Calculated properties

compound; symmetry; case; method; result
hcp hafnium; #194; (0001) surface plane, slab thickness = 15.0 Å; r2SCAN; "mean nearest-neighbor separation 3.018 Å; film thickness t from the outermost nuclear positions 12.37 Å; separation of the closest pair of atoms 2.993 Å"
La2Rh2Pd; -; (100) film, about 9 Å thick (on the ordered crystal's own axes), with Lu for the outermost La; PBEsol; "mean nearest-neighbor separation 2.689 Å; z_max − z_min of the atomic positions 7.064 Å; nearest-neighbour separation between a substitutional atom and the host film 2.747 Å"